Formula; Space group; System; Theory; Remark; Result
aqueous [TiF(OH)4]⁻; -; trigonal bipyramidal, singlet; ωB97M-V/SMD//B3LYP-D4 with no outer waters; -; "highest occupied molecular orbital (HOMO) energy -10.589 eV; LUMO energy level (E_LUMO, potentially a diffuse state) 0.775 eV; solvation energy from a continuum solvent model -288.0 kJ/mol; dipole moment relative to the centre of mass 4.15 D"
an isolated pair of neutral Y atoms; -; lowest electronic state found, classical scattering by the repulsive part of the potential, by centre-of-mass energy; scalar-relativistic ωB97M-V; not checked against measurements; "diffusion cross section at 100 eV 5.05 Å²; diffusion cross section at 300 eV 3.13 Å²; diffusion cross section at 1000 eV 1.64 Å²; diffusion cross section at 3000 eV 0.850 Å²"
the reaction Ir(s) + O2(g) → IrO2(s); -; -; optB88-vdW//rev-vdW-DF2; not checked against measurements; "ΔE_el for the reaction -3.06 eV; ΔG at 200 °C with each gas at 1 bar -2.06 eV; ΔG at 300 °C with each gas at 1 bar -1.87 eV; ΔG at 400 °C with each gas at 1 bar -1.67 eV"
CH3CH2C adsorbed on Sc/Si-terminated ScSi(010) (axes c < a < b); -; -; r2SCAN+rVV10//rev-vdW-DF2; "the same calculation in rev-vdW-DF2 missed its lab check; the program warned about an electronic state"; E_form using CH4 gas and H2 gas as references 2.87 eV
amorphous In-Ga-Zn-O (In:Ga:Zn = 1:1:2); -; "O atom (bonded to 1 In and 3 Zn; 3.22 Å from the defect) at an O vacancy holding one H (charge +1; as H on metal; the missing O was bonded to 1 Ga and 2 Zn; nearest metals Zn at 1.7 Å, Zn at 1.8 Å, Ga at 2.6 Å, Zn at 3.1 Å and Ga at 3.2 Å)"; LAK on r2SCAN geometries; "such values missed their lab check; a learned potential made the glass"; C_Q(¹⁷O) -2.99 MHz
amorphous Ta2O5 surface with an OH density of 4.7 nm⁻²; -; reaction O-H* + Zr(NMe2)4 → O-Zr(NMe2)3* + HNMe2 (first ligand exchange), 1.27 nm² supercell; rev-vdW-DF2//r2SCAN+rVV10; "not checked against measurements; one patch of a glass that a learned potential made; other bonds change too"; "reaction energy ΔE, separated reactants → separated products -1.56 eV; energy of desorption of the gaseous product 0.35 eV"
one adsorbed Rh atom on the bare (10-10) surface of AlN; -; -; transition-state theory on PBEsol with r2SCAN+rVV10's prefactor; the same calculation in r2SCAN+rVV10 missed its lab check on barriers; "hop frequency per pathway in the second easiest direction at 25 °C 7.5e-11 s⁻¹; hop frequency per pathway in the second easiest direction at 100 °C 2.5e-06 s⁻¹; hop frequency per pathway in the second easiest direction at 250 °C 0.36 s⁻¹; hop frequency per pathway in the second easiest direction at 400 °C 260 s⁻¹"
gaseous MnOCl; -; name: chlorooxomanganese; r2SCAN-D4//ωB97X-D3(BJ); "not checked against measurements; a ground state's spin is unsure"; adiabatic ionization potential with rearrangement of the cation 10.16 eV
the gas-phase reaction TaHCl4 → TaHCl3 + Cl; -; -; ωB97M-V//PBE0-D3(BJ); -; "bond dissociation enthalpy, ΔH_298 376.4 kJ/mol; reaction free energy at 298 K and 1 bar 332 kJ/mol; reaction free energy at 500 K and 1 bar 301 kJ/mol; reaction free energy at 700 K and 1 bar 271 kJ/mol"
BCl3 on the bare In0.5Ga0.5As(110) surface; -; adsorbed without dissociation, 0.69/nm²; r2SCAN+rVV10; the alloy is an ordered stand-in; "shortest Cl(adsorbate)-In(surface) bond length 2.81 Å; shortest B(adsorbate)-As(surface) bond length 2.12 Å; maximum adsorption-induced B–Cl bond length change 0.171 Å"
monoclinic (P21/c) HfO2 with Y on 12.5% of the cation sites and compensating vacancies on 3.12% of the O sites, with the dopants clustered on neighbouring sites; -; fully relaxed Hf28Y4O62 supercell; r2SCAN+rVV10; not checked against measurements; "smallest pseudocubic lattice constant 5.152 Å; intermediate pseudocubic lattice parameter 5.191 Å; longest cell edge in the pseudocubic setting 5.310 Å"
clean molybdenum (110) surface; -; bis(diethylamino)silane adsorbed, surface cell area 1.12 nm²; r2SCAN+rVV10; crowded by its periodic images; molecular adsorption energy (negative if bound) -3.65 eV
hydroxylated m-ZrO2(001) with 7.5 bridging OH groups per nm²; -; reaction O-H* + Hf(NMe2)4 → O-Hf(NMe2)3* + HNMe2 (first ligand exchange), 1.07 nm² supercell; rev-vdW-DF2//r2SCAN+rVV10; "r2SCAN+rVV10 missed its lab check on barriers; no saddle was found; the barrier from the intact adsorbed state is unknown"; effective energy barrier including the desorption step (largest climb from any state to any later state) 0.48 eV
tetragonal CoPdP; P4/nmm, No. 129; structure optimized with r2SCAN; HSE06; -; "G/A (ballistic) across (001) 0.216 ×10¹⁵ S/m²; G/A (ballistic) across (100) 0.213 ×10¹⁵ S/m²; G/A (ballistic) across (110) 0.195 ×10¹⁵ S/m²; G/A (ballistic) across (101) 0.217 ×10¹⁵ S/m²; G/A (ballistic) across (111) 0.200 ×10¹⁵ S/m²"
the aqueous cleavage of the Si-Ge bond of Si(GeH3)(OH)2-GeH3 (a cluster model of SiGe) by water; -; 3 further explicit waters, in pure water, an alternative to the lowest path found, direct path with no adduct; DLPNO-CCSD(T)/CBS//B3LYP-D4 plus ωB97M-V/SMD solvation; "this method missed its lab check; ωB97M-V's barriers for Ge and SiGe are far above those from measured etch rates"; ΔG‡ at 25 °C (maximum rise in G from the reactants or any prior minimum) 93.9 kJ/mol
amorphous SiO2 with 4.1 OH per nm²; -; "reaction [C2H3O2]* + Hf(MeCp)2Me(OMe) → Me* + [C2H3O2]Hf(MeCp)2(OMe) (Hf(MeCp)2Me(OMe) = methoxo(methyl)bis(methylcyclopentadienyl)hafnium) at a full inhibitor layer of acetic acid (bound by AcOH + OH* → C2H3O2* + H2O; 3.4 per nm²), 1.45 nm² cell"; r2SCAN+rVV10; "not checked against measurements; an unconfirmed saddle; one patch of a glass that a learned potential made; the slab has a lower form"; "ΔE_TS (vs. separated reactants) 0.96 eV; activation barrier from the adsorbed state 1.83 eV"
GaAs; F-43m; interstitial H at the As core of the 90° Shockley partial, Burgers vector 1/6⟨112⟩, line along ⟨110⟩, glide plane (111), core structure: glide set, with the double-period reconstruction, one defect per 16.0 Å of line; HSE06 on r2SCAN geometries; "the same calculation in r2SCAN missed its lab check in Si; includes the potential of a charged line, which depends on the cell"; "binding energy to the dislocation (positive = attractive) for a mid-gap Fermi level, charge state -1 at the core and +1 in the bulk 1.26 eV; segregation energy to the dislocation for charge state -1, sign chosen so that positive means attraction 1.73 eV"
aqueous-phase [MoCl3(OH)2(H2O)]−; -; octahedral, S = 1; B3LYP-D4/C-PCM with no outer waters; -; "shortest molybdenum–chlorine bond length 2.434 Å; maximum bond length r_max(Mo–Cl) 2.457 Å; shortest bond distance r(Mo–OH) 1.904 Å; longest Mo–O(hydroxo) distance 1.929 Å; d(Mo–OH2) 2.304 Å"
removal of one neutral CO fragment from the free CoF(CO)2⁻ ion to leave CoF(CO)⁻; -; -; ωB97M-V//ωB97X-D3(BJ); "not checked against measurements; unsure, as CCSD(T) disagrees; spin-contaminated"; D(0 K) 0.74 eV
water-mediated B–F bond cleavage in aqueous [B(OH)2F–F]⁻; -; 3 further explicit waters, in pure water, dissociative path; LC-ωPBE-D3(BJ)/SMD//B3LYP-D4; this method missed its lab check; "ΔG‡ at 25 °C (maximum rise in G from the reactants or any prior minimum) 63.9 kJ/mol; log10 of the per-bond transition state theory rate in s⁻¹ at 25 °C in pure H2O 1.6"
P_Al substitutional defect at the Σ7 (321)[-111] symmetric tilt GB in RuAl (CsCl type); -; one solute per 1.00 nm² of GB, occupying the most loosely packed Al site; r2SCAN; not checked against measurements; solute segregation energy, referenced to a substitutional site in bulk RuAl (negative values favour segregation) 0.21 eV
amorphous In-Ga oxide (In:Ga = 1:1); -; O atom (bonded to 2 In and 1 Ga at 1.79 to 2.11 Å), defect-free, quenched sample 2; r2SCAN; "such values missed their lab check; a learned potential made the glass"; "C_Q(¹⁷O) 4.44 MHz; quadrupole asymmetry parameter η 0.76"
β-Si3N4; P63/m; P on Si's site, net spin 1 μB at charge 0 and 0 μB at charge -1, in a metastable form at charge 0; HISS; "one charge is never the lowest (negative U); it has rearranged away from the named sites; one vibration describes it poorly; such barriers missed their lab check, and real ones can be far lower"; "ΔE_b for electron capture, q = 0 (classical, from potential energy curves along the configuration coordinate) 0.00 eV; nonradiative electron capture barrier in the Marcus approximation, charge state 0 before capture 0.01 eV; ΔE_b for h⁺ capture (Marcus), initial charge state -1 0.13 eV"
indium gallium oxide (amorphous, 1 In per 2 Ga); -; "14 O atoms (those within 4 Å of the defect) at an O vacancy holding one H (charge +1; as H on metal; the missing O was bonded to 1 In and 2 Ga; nearest metals Ga at 1.9 Å, Ga at 2.0 Å, In at 2.3 Å, In at 3.3 Å and Ga at 3.5 Å)"; r2SCAN; "not checked against measurements; a learned potential made the glass; without the cell's charged background, about 0.2 eV higher per unit of positive charge"; mean O 1s binding energy shift in the initial-state approximation, relative to the same atoms without the defect 0.16 eV